Calculated properties

1. monoclinic Ni4B3, (001) facet, nonmagnetic calculation: RPBE surface energy 1.71 J/m²
2. CoCa16Si7O32 (P1), (101) facet: r2SCAN surface energy 1.01 J/m²